* monoclinic La5Ag4 in C2/m: DFT-r2SCAN B0 44 GPa
* orthorhombic Ca2Rh2ZnAl in Ibam: DFT-r2SCAN B0 62 GPa